{"formula": "loss of one H atom from adsorbed NH₂ to the surface, forming NH* and H*, on Si-terminated WSi₂(112) in the tetragonal phase", "xc": "RPBE//rev-vdW-DF2", "remark": "not checked against measurements", "reaction energy with each species adsorbed separately [eV]": 0.16}
{"formula": "Zn-Si codoped zincblende AlN with 4.17% and 4.17% of the cations replaced, respectively", "case": "fully relaxed Al₄₄Zn₂Si₂N₄₈ supercell, one special quasi-random structure", "xc": "DFT (LDA)", "remark": "not checked against measurements", "ΔE relative to wurtzite [meV per formula unit]": 46.4}
{"formula": "decomposition of adsorbed Co(CH₂CHCH₂)(CO) to adsorbed Co(CH₂CHCH₂) and adsorbed CO on Co/Si-terminated CoSi(100)", "xc": "harmonic transition-state theory on r²SCAN+rVV10//rev-vdW-DF2", "remark": "the same calculation in rev-vdW-DF2 missed its lab check on barriers; the slab's lower magnetic state isn't used", "log₁₀ of the forward rate constant kf (s⁻¹) at 200 °C": 9.8, "log₁₀ of the forward rate constant kf (s⁻¹) at 300 °C": 10.5, "log₁₀ of the forward rate constant kf (s⁻¹) at 400 °C": 11.0, "log₁₀(k_−1/s⁻¹), reverse step, per site with θ = 1 for each reacting adsorbate, T = 300 °C": 7.9}
{"formula": "bixbyite indium oxide", "case": "oxygen interstitial, charge +2, C1 symmetry, local vibrational mode: the highest of 2", "xc": "HSE06 at r²SCAN's lattice", "remark": "its lab check passed, but had no case like this", "wave number within the harmonic approximation [1/cm]": 1005}
{"formula": "germanium (Ge)", "sg": "Fd3̄m", "case": "Tl replacing Ge at the coherent twin interface with (111) twin plane, charge q = -1, vs. the same site in the bulk crystal", "xc": "HSE06 on r²SCAN geometries (VASP)", "remark": "not checked against measurements", "segregation energy in a hexagonally stacked layer 1.2 Å from the fault centre [eV]": -0.031, "segregation energy in a cubic-stacked layer 2.1 Å from the fault centre [eV]": 0.007}
{"formula": "cassiterite (tin dioxide)", "case": "fluorine-for-oxygen substitution, defects of charge +1 at 1 × 10²⁰ cm⁻³, no scattering by free electrons or holes", "xc": "HSE06 (partly with r²SCAN force constants) + T-matrix and Boltzmann transport", "remark": "the same calculation in r2SCAN missed its lab check on dopants that give free carriers", "mean phonon-defect scattering rate τ⁻¹ at 1.5 THz from the mass perturbation VM alone [ns⁻¹]": 0.00044, "mean phonon-defect scattering rate τ⁻¹ at 2 THz from the mass perturbation VM alone [ns⁻¹]": 0.0013, "mean phonon-defect scattering rate τ⁻¹ at 3 THz from the mass perturbation VM alone [ns⁻¹]": 0.0054, "mean phonon-defect scattering rate τ⁻¹ at 4 THz from the mass perturbation VM alone [ns⁻¹]": 0.023, "mean phonon-defect scattering rate τ⁻¹ at 6 THz from the mass perturbation VM alone [ns⁻¹]": 0.61, "mean phonon-defect scattering rate τ⁻¹ at 8 THz from the mass perturbation VM alone [ns⁻¹]": 5.6}
{"formula": "GeS₂ glass", "case": "one He atom, one amorphous cell, at the diffusion path's bottleneck, nearest atom 2.38 Å from its center in the gas-free matrix, minimum penetrant–matrix distance He–S 2.63 Å", "xc": "PBE0-D3(BJ) on r²SCAN+rVV10 geometries", "remark": "not checked against measurements; a learned potential made the glass; a lower path may be missing", "permeation barrier (highest point on the lowest-barrier path through the glass, relative to the free gas) [eV]": 0.20, "diffusion activation energy ED (maximum along the most favourable pathway through the glass, measured from the most stable site) [eV]": 0.21}
{"formula": "H-covered Si(001)-2×1 with rebonded SB steps", "case": "reaction H* + H* → H2(g) (recombinative desorption) at the two atoms of the upper terrace's last dimer (Si-H and Si-H), 4.73 nm² surface cell", "xc": "transition-state theory on RPBE//r²SCAN+rVV10", "remark": "r2SCAN+rVV10 missed its lab check on barriers; a bare dimer is flat rather than buckled in some state", "base-10 logarithm of the barrier-crossing rate constant in s⁻¹ at 400 °C": -4.4, "base-10 logarithm of the barrier-crossing rate constant in s⁻¹ at 600 °C": -0.2, "base-10 logarithm of the barrier-crossing rate constant in s⁻¹ at 800 °C": 2.3, "base-10 logarithm of the barrier-crossing rate constant in s⁻¹ at 1000 °C": 4.1}
{"formula": "reaction Ir(SiH₃)(CO)(g) + e⁻ → Ir(CO)(g) + SiH₃⁺(g) + 2e⁻", "xc": "ωB97M-V//ωB97X-D3(BJ)", "remark": "not checked against measurements; includes a large, rough spin-orbit shift", "thermochemical threshold at 0 K [eV]": 10.69}
{"formula": "[Au(C₆H₅N₃)(OH)(H₂O)₂]²⁺ in aqueous solution", "case": "square planar, singlet, ligand bound by 1 ring N, protonated at ring N; ligand, in any protonation state: benzotriazole", "xc": "B3LYP-D4/C-PCM with no outer waters", "highest harmonic frequency [1/cm]": 3738}
{"formula": "regular Zn-O bonding site near the all-amorphous interface of SiO₂ on InGaZnO₄", "case": "0.6 Å into the amorphous SiO2 from interface 1, total charge 0, reaction: Zn-O + H2O → Zn-OH + H-O", "xc": "hybrid DFT (HSE06)", "remark": "one path at one site in one model; the bonds that change differ from those named; not checked against measurements", "activation energy of the forward reaction [eV]": 2.12, "reverse barrier [eV]": 0.28, "energy of the final state relative to the initial state [eV]": 1.83}
{"formula": "gas-phase reaction CH3CH2SH + Si(OH)3(Si(OH)3) → SiH(OH)3 + Si(OH)3(SCH2CH3)", "case": "second reactant: a molecular model of an oxygen vacancy, which is an Si-Si bond; surface modeled: silica", "xc": "r²SCAN-D4//ωB97X-D3(BJ)", "remark": "not checked against measurements", "298 K activation enthalpy for the singlet channel measured from the separated-reactant asymptote [kJ mol⁻¹]": 156.2}
{"formula": "bare MgO(100) surface", "case": "surface Mg atom (bonded to 5 O, and to O of the adsorbate; 0.1 Å above the adsorbate-free surface's top heavy atom; one of 2 alike) beside intact adsorbed MoO2Cl2, adsorbed at an areal density of 0.71/nm²", "xc": "HSE06 ΔSCF on r²SCAN+rVV10 geometries", "remark": "its lab check passed, but had no case like this; a bond of the surface opens", "Mg 2p3/2 relative binding energy (substrate line set to zero) [eV]": 0.75}
{"formula": "interstitial molecular O₂ in amorphous InGaZnO₄ quenched at 270 K/ps", "case": "mean over near-void sites", "xc": "HISS", "remark": "a learned potential made the glass; not checked against measurements, and a related check on crystals missed", "U_eff [eV]": 0.54}
{"formula": "Zr(MeCp)2Me(OMe) adsorbed on bare Cu(111)", "case": "molecular adsorption, coverage 0.67 nm⁻²", "xc": "r²SCAN+rVV10", "remark": "this method missed its lab check", "ΔE_ads (negative means binding) [eV]": -1.21}
{"formula": "monoclinic hafnium oxide", "case": "arsenic-for-oxygen substitution, 3-coordinate O site, mean O–Hf bond length 2.08 Å, spin-only moments 0 μB (charge +5) and 1 μB (charge +4), charge +4 in a higher-lying local minimum", "xc": "hybrid DFT (HSE06)", "remark": "it has rearranged away from the named sites; one charge is never the lowest (negative U); such energies were too low in their lab check", "vertical emission energy for radiative electron capture at charge state +5 [eV]": 1.83, "vertical electron photoionization energy of the defect in charge state +4 [eV]": 5.23}
{"formula": "gaseous BCl2(NEt2)⁺", "case": "doublet, cation of: dichloro(diethylamino)borane", "xc": "ωB97X-D3(BJ)", "B–Cl distance (center to ligand) [Å]": 1.714, "B–N distance [Å]": 1.515, "θ(Cl–B–Cl) [degrees]": 123, "angle subtended at B by Cl and N [degrees]": 118}
{"formula": "Al + Ar system (two neutral atoms in free space)", "case": "lowest state found, E(AB) − E(A) − E(B)", "xc": "scalar-relativistic ωB97M-V", "remark": "not checked against measurements", "interaction energy at a separation of 2.6 Å [eV]": 0.312, "interaction energy at a separation of 2.8 Å [eV]": 0.150, "interaction energy at a separation of 3 Å [eV]": 0.060, "interaction energy at a separation of 3.25 Å [eV]": 0.006}
{"formula": "amorphous indium-zinc oxide (1:3 In:Zn)", "case": "Zn atom (bonded to 4 O; 3.27 Å from the defect) at interstitial H (charge +1; as a hydroxyl; nearest metals Zn at 2.3 Å, In at 2.5 Å, Zn at 2.7 Å, Zn at 2.7 Å and Zn at 2.8 Å)", "xc": "HSE06 on r²SCAN geometries", "remark": "such values missed their lab check; a learned potential made the glass; includes a lasting rearrangement of the glass", "electric quadrupole interaction constant C_Q(⁶⁷Zn) [MHz]": 27.5}
{"formula": "reaction cyclo[CH2CHCHCHCHCH]* → C6H6* + H* on Al-terminated RuAl(100)", "xc": "RPBE//rev-vdW-DF2", "remark": "not checked against measurements", "reaction energy with each species adsorbed separately [eV]": -0.12}
{"formula": "interstitial O in amorphous In-Ga-Zn oxide (In:Ga:Zn = 1:4:1)", "case": "mean over sites", "xc": "HISS", "remark": "a learned potential made the glass; not checked against measurements, and a related check on crystals missed", "(2-/0) thermodynamic transition level below the conduction band edge [eV]": 1.72, "(2-/0) thermodynamic transition level above the valence band edge [eV]": 2.20}
{"formula": "gaseous W(NtBu)2(OtBu)2", "xc": "PBE0-D3(BJ)", "permanent electric dipole moment [D]": 0.86, "HOMO energy level [eV]": -6.20, "theoretical HOMO-LUMO separation [eV]": 5.92, "E_ZPVE [kJ mol⁻¹]": 1325.6, "S⦵(298 K) [J/(mol K)]": 757, "harmonic IR peak position of the most intense band [1/cm]": 1010}
{"formula": "hydroxylated anatase TiO₂(001) with 4.7 terminal OH/nm²", "case": "reaction O-H* + Ti(OiPr)4 → O-Ti(OiPr)3* + iPrOH (first ligand exchange), 1.28 nm² surface cell", "xc": "rev-vdW-DF2//r²SCAN+rVV10", "remark": "r2SCAN+rVV10 missed its lab check on barriers; a barrierless path may exist; a lower path may exist", "barrier height referenced to the adsorbed state [eV]": 0.23, "ΔE‡ measured from the infinitely separated reactants [eV]": -1.18, "activation energy of the reverse reaction starting from the adsorbed products [eV]": 0.07, "effective energy barrier including the desorption step (largest climb from any state to any later state) [eV]": 0.91}
{"formula": "bare Ru(0001)", "case": "C atom (in CH3; bonded to 3 H, and to 3 Ru of the surface) of reacted HfCp2Me2 (split into C11H13Hf (on Ru) and CH3 (on Ru)), coverage 0.99 per nm²", "xc": "r²SCAN+rVV10", "remark": "other products may be lower", "length of the C–H bond [Å]": 1.11, "shortest C–Ru_surf bond distance [Å]": 2.26, "max. C-Ru bond length (adsorbate-substrate) [Å]": 2.32, "z coordinate relative to the highest non-hydrogen atom of the slab without adsorbate [Å]": 1.7}